Calculated properties

| formula | case | method | remark | result |
|---|---|---|---|---|
| OH-terminated amorphous SiO2 (4.1 OH nm⁻²) | reaction O-H* + MoCl5 → O-MoCl4* + HCl at a full inhibitor layer of (3-aminopropyl)triethoxysilane (bound by APTES + H* → SiC7H18NO2* + C2H6O; 1.4 per nm²), less one molecule per cell,, 1.45 nm² cell, gas at 10 Pa | transition-state theory on r²SCAN+rVV10 | not checked against measurements; an unconfirmed saddle; one patch of a glass that a learned potential made; the slab has a lower form; with estimated vibrations | Arrhenius activation energy at 400 °C, relative to the adsorbed state 1.11 eV; base-10 logarithm of the Arrhenius A factor for reaction from the adsorbed precursor state in s⁻¹ at 400 °C 13.2; common logarithm of the forward reaction rate coefficient (per second, from the adsorbed state) at 400 °C 4.9; log10(k_rev/s⁻¹) at 400 °C 9.5; lg of the reactive collision probability at the surface at 400 °C -2.0 |
| amorphous Si3N4 with 4.3 NH2 and 4.3 NH per nm² | reaction N-H* + HfCl4 → N-HfCl3* + HCl, 1.16 nm² cell, gas at 10 Pa | transition-state theory on r²SCAN+rVV10 | this method missed its lab check on sticking probabilities; its edge-sharing tetrahedra may be unusually reactive; one patch of a glass that a learned potential made; the slab has a lower form | Arrhenius activation energy at 250 °C, relative to the adsorbed state 0.66 eV; base-10 logarithm of the Arrhenius A factor for reaction from the adsorbed precursor state in s⁻¹ at 250 °C 12.0; common logarithm of the forward reaction rate coefficient (per second, from the adsorbed state) at 250 °C 5.7; log10(k_rev/s⁻¹) at 250 °C 12.5; lg of the reactive collision probability at the surface at 250 °C 0.0 |